{"formula": "monoclinic HfO2", "sg": "P21/c", "case": "Nb on Hf's site next to Si on Hf's site, charge 0, spin 1/2, about C1 symmetry, nucleus: O with 1 Nb at 2.01 Å and 2 Hf at 2.15 to 2.18 Å, 2.01 Å from the atom with the most spin", "xc": "r2SCAN on HSE06 geometries", "remark": "in a test radical the isotropic part was over 25% off the all-electron value", "Fermi contact hyperfine coupling a_iso of ¹⁷O [MHz]": 1.07, "¹⁷O dipolar hyperfine coupling T (A∥ = a_iso + 2T) [MHz]": -3.10}
{"formula": "zircon (ZrSiO4)", "case": "pair made of phosphorus substituting for silicon and phosphorus substituting for silicon, lowest formation energy configuration for each q", "xc": "DD-r2SCAN", "remark": "the pair may not be bound; not checked against measurements", "Ω_rel for q = -2 with EF at the valence-band maximum [Å3]": 10.2, "relaxation volume of the defect with charge -2, electron chemical potential at the CBM [Å3]": 1.6, "sensitivity of the defect formation energy to biaxial tensile strain in the (001) plane, charge state -2, electron chemical potential at the VBM [meV/%]": -52, "strain derivative of the defect formation energy for uniaxial stress along [100] (tensile strain positive), charge state -2, EF at the VBM, minimum over defect orientations [meV/%]": -36, "upper limit over orientations of the formation energy vs. tensile strain slope, uniaxial stress along [100], charge -2, Fermi energy at the valence band edge [meV/%]": -13}
{"formula": "single F atom on free-standing 1L h-BN with a four-atom vacancy of one N plus its three first neighbours", "xc": "r2SCAN+rVV10", "remark": "r2SCAN+rVV10 missed the one such barrier measured; bonds of the sheet break open; a lower site may be missing; only between two bound sites, not for getting free; leaving the opening costs more", "Ea for sheet penetration from the landing site [eV]": 0.51}
{"formula": "hydroxylated wurtzite ZnO(0001) surface with a bridging OH density of 5.6 nm⁻²", "case": "reaction O-SnMe(NMe2)2* + H2O → O-SnMe(NMe2)(OH)* + HNMe2 (co-reactant's ligand exchange; following O-H* + SnMe(NMe2)3 → O-SnMe(NMe2)2* + HNMe2; the grafted Sn is bonded to one O and one OH of the surface), A = 1.08 nm² per surface cell", "xc": "RPBE//r2SCAN+rVV10", "remark": "r2SCAN+rVV10 missed its lab check on barriers; a barrierless path may exist; a higher saddle may lie on the way; the polar slab has an unscreened field; the reference surface relaxed to a lower form; the surface rearranged as it relaxed", "energy barrier measured from an intermediate [eV]": 1.30, "ETS relative to separated reactants [eV]": -0.18, "reverse barrier relative to an intermediate state [eV]": 0.83}
{"formula": "an extra O atom in amorphous Ni50Ta50", "case": "mean over cells, without zero-point energy", "xc": "PBEsol on rescaled r2SCAN geometries", "remark": "not checked against measurements; the glass itself settled at a site, which makes this unsure; a most stable site has a host atom moved to another place, and a lower one may have been missed; a learned potential made the glass", "solution energy per atom at the most stable site relative to triplet O2 gas [eV]": -3.91}
{"formula": "β-Si3N4(0001) covered with NH2 (6.0 nm⁻²) and NH (6.0 nm⁻²)", "case": "band of the antisymmetric C-H stretch of CH3 bonded to N (mixed with the antisymmetric C-H stretch of CH3 bonded to C; the higher in wavenumber of 2 such; 2 modes per cell) at the reacting site after the step N-H* + Mo(NtBu)2(NMe2)2 → N-Mo(NtBu)2(NMe2)* + HNMe2, in-plane cell area of 1.5 nm²", "xc": "r2SCAN+rVV10", "remark": "the product may have lower forms", "average length of the stretching bonds [Å]": 1.093, "bond-parallel Cartesian force constant k∥ between the two bonded atoms [eV/Å²]": 29.7, "share of the assigned vibration in the band [%]": 77}
{"formula": "splitting of CH3NC(CH3)NCH* into CH3NC(CH3)N* and CH* on the NiAl(100) surface with aluminum as the outermost layer", "xc": "harmonic transition-state theory on r2SCAN+rVV10//rev-vdW-DF2", "remark": "the same calculation in rev-vdW-DF2 missed its lab check on barriers", "log10(kf/s⁻¹) at 200 °C": 6.6, "log10(kf/s⁻¹) at 300 °C": 7.7, "log10(kf/s⁻¹) at 400 °C": 8.5, "log10 of the reverse rate constant in s⁻¹ at 300 °C, per site at unit coverages": -5.5}
{"formula": "α-cristobalite SiO2(101) with 4.9 single silanols per nm²", "case": "band of the antisymmetric W-F stretch of F bonded to W (the lower in wavenumber of 2 such; one mode per cell) at the reacting site after the step O-SiMe3* + WF6 → O-WF5* + SiMe3F (earlier: SiMe3(NMe2) binds at O-H and loses NMe2 as HNMe2), 1.6 nm² cell", "xc": "rev-vdW-DF2", "remark": "not checked against measurements; the product may have lower forms", "IR intensity per cell with the field normal to the surface [km/mol]": 2.3}
{"formula": "H⁺ release from aqueous [La(C2H6O7P2)(H2O)6]⁺ with elimination of H2O to form dissolved [La(C2H5O7P2)(H2O)5]", "case": "ligand, in any protonation state: 1-hydroxyethane-1,1-diphosphonate", "xc": "ωB97M-V/SMD//B3LYP-D4 with no outer waters and a literature proton hydration energy", "remark": "this method missed its lab check; the method's mean absolute error on like measurements is 4.1 log units", "negative base-10 logarithm of the acid dissociation constant at 25 °C": 4.7, "standard reaction free energy ΔG° at 25 °C [kJ/mol]": 26.6}
{"formula": "beta-Ga2O3", "sg": "C2/m", "case": "Ge on Ga's site next to Zn on Ga's site, charge +1, spin 1/2, on the Ga site with 4 O at a mean 1.84 Å and the Ga site with 4 O at a mean 1.84 Å, about C1 symmetry, nucleus: Ga with 6 O at 1.93 to 2.07 Å, 2.03 Å from the atom with the most spin", "xc": "hybrid DFT (HSE06)", "remark": "the sign means little, as η is near 1", "⁶⁹Ga nuclear quadrupole coupling eQV_zz/h [MHz]": 11.1, "nuclear quadrupole coupling asymmetry η": 0.93}
{"formula": "N2H4* → NH2NH* + H* step on the (211) facet of Ir precovered with 1.6 hfac per nm²", "case": "1.82 nm² cell, hfac: hexafluoroacetylacetonate", "xc": "RPBE//rev-vdW-DF2", "intrinsic activation energy of the surface step, from the adsorbed reactant [eV]": 1.03, "reverse Ea relative to isolated adsorbed products [eV]": 1.07}
{"formula": "cadmium telluride (CdTe)", "case": "germanium substituting for cadmium, charge +2, atom: Te with 1 Ge at 2.66 Å and 3 Cd at 2.98 Å, 2.7 Å from the defect", "xc": "HSE06 ΔSCF on r2SCAN geometries", "remark": "such values missed their lab check, which had only other elements", "Te 3d core-level shift (CLS) referenced to the ideal bulk crystal [eV]": 1.14}
{"formula": "fluorinated m-ZrO2(-111), F areal density 18.0 × 10¹⁴ cm⁻²", "case": "ligand transfer F* + AlH(CH3)2 → H* + AlF(CH3)2, which hands H to a top Zr atom (originally bonded to 5 F and 3 O), surface area of 1.33 nm² per cell", "xc": "r2SCAN+rVV10", "remark": "the saddle may be that of another motion; the starting site has a lower form; the surface is metastable, as it has a lower form", "zero-point correction to the activation barrier from the adsorbed state [eV]": 0.00, "ZPE correction to the transition-state energy (vs. separated reactants) [eV]": 0.11}
{"formula": "clean (110) surface of GaAs", "case": "surface As atom (bonded to 3 Ga, and to Al of the adsorbate; 0.2 Å below the adsorbate-free surface's top heavy atom) beside intact adsorbed AlMe3, adsorbed at a surface density of 0.74 × 10¹⁴ per cm²", "xc": "r2SCAN on r2SCAN+rVV10 geometries", "ground-state Bader charge of As [e]": -1.01, "Bader atomic charge q(As) in the core-hole final state, hole charge counted [e]": -0.95}
{"formula": "silicon (Si)", "case": "bismuth–vacancy pair, charge +1, spin 1, about Cs symmetry, nucleus: Si with 3 Si at 2.34 to 2.37 Å and 1 Bi at 2.77 Å, 4.52 Å from the atom with the most spin", "xc": "r2SCAN on HSE06 geometries", "remark": "the ground state is unsure; rough, as it's sensitive to the k-mesh; the isotropic part lacks core polarization", "isotropic hyperfine constant a(²⁹Si) [MHz]": -5.53, "axial component b of the ²⁹Si hyperfine tensor (A∥ = a + 2b) [MHz]": -1.82}
{"formula": "GaF3(01-12) with one added GaF3 unit", "case": "ligand transfer F* + SiCl2(CH3)2 → Cl* + SiFCl(CH3)2, which hands Cl to the added Ga atom (originally bonded to 6 F), surface area of 2.01 nm² per cell", "xc": "r2SCAN+rVV10", "remark": "not checked against measurements; the product has a lower form", "reaction energy from the separated reactants to the separated products [eV]": -0.46}
{"formula": "amorphous indium zinc oxide with an atomic In:Zn ratio of 5:1", "case": "In atom (bonded to 6 O; 3.81 Å from the defect) at an O vacancy holding one H (charge +1; as H on metal; the missing O was bonded to 2 In and 2 Zn; nearest metals Zn at 1.9 Å, In at 2.2 Å, In at 2.3 Å, Zn at 2.7 Å and In at 3.8 Å)", "xc": "DFT (r2SCAN)", "remark": "such values missed their lab check, which had only other elements; a learned potential made the glass; the sign means little, as η is near 1", "¹¹⁵In nuclear quadrupole coupling constant (C_Q) [MHz]": -183, "asymmetry parameter of the nuclear quadrupole interaction": 0.97}
{"formula": "divanadium nitride (V2N)", "sg": "P-31m, #162", "case": "antimony substituting for vanadium, chemical potentials bounded by the elemental phases or spontaneous vacancy formation, competing compounds not considered", "xc": "DFT (r2SCAN)", "remark": "not checked against measurements", "dissolution energy of Sb from bulk Sb (V-rich) [eV]": 5.21, "dissolution energy of Sb from bulk Sb (N-rich) [eV]": 3.56}
{"formula": "intermediate of the gas-phase ligand exchange Rh(EtCp)(CO)2 + AlH3 → RhH(CO)2 + AlH2(EtCp)", "case": "singlet state, old and new bonds both present", "xc": "PW6B95-D3(BJ)//ωB97X-D3(BJ)", "remark": "not checked against measurements", "relative enthalpy ΔH at 298 K (isolated reactants taken as zero) [kJ/mol]": -56.1}
{"formula": "[Fe(C6H4O2)(OH)(H2O)2]⁻(aq)", "case": "distorted trigonal bipyramidal, quintet, ligand bound by 2 phenolic O; ligand, in any protonation state: catecholate", "xc": "ωB97M-V/SMD//B3LYP-D4 with no outer waters", "energy of the highest occupied molecular orbital [eV]": -6.875, "E(LUMO) (may correspond to a diffuse state) [eV]": 0.733, "implicit-solvent free energy of solvation [kJ/mol]": -358.0, "dipole moment in the center-of-mass frame [D]": 9.17}
{"formula": "hafnium nitride (HfN)", "sg": "Fm-3m, #225", "case": "niobium substituting for hafnium", "xc": "DFT (r2SCAN)", "remark": "not checked against measurements", "solution energy of Nb relative to bulk Nb and bulk Hf [eV]": 1.23}
{"formula": "bare rutile TiO2(110)", "case": "F atom (in F4Mo; bonded to Mo; F-Mo 1.91 Å) of reacted MoF6 (split into F4MoO (with O from the slab, on O and Ti) and 2 × F (on Ti)), coverage 0.87 per nm²", "xc": "r2SCAN+rVV10", "remark": "other products may be lower", "vertical offset Δz from the highest non-H atom of the pre-adsorption surface [Å]": 1.8}
{"formula": "wurtzite GaN with 16.7% Cr on the cation sublattice", "case": "σ = 0, Ga40Cr8N48 SQS (one configuration), homogeneous P reversal, wurtzite → h-BN-like → inverted wurtzite", "xc": "DFT (r2SCAN)", "remark": "not checked against measurements", "ferroelectric switching energy barrier [meV per formula unit]": 345.3, "energy of the switched state relative to the initial state, with the dopant sites unchanged [meV per formula unit]": 3.7, "ferroelectric polarization Ps along c, half of the total reversal 2P_s [μC cm⁻²]": 129.8}
{"formula": "single F atom inserted into amorphous Ta50N32O18", "case": "averaged over cells, excluding ZPE", "xc": "RPBE on rescaled r2SCAN geometries", "remark": "not checked against measurements; a site's energy may be too low, if the glass itself settled; a cell of the glass isn't fully settled; a most stable site has a host atom moved to another place, and a lower one may have been missed; a learned potential made the glass", "solution energy per atom at the most stable site relative to F2 gas [eV]": -3.70}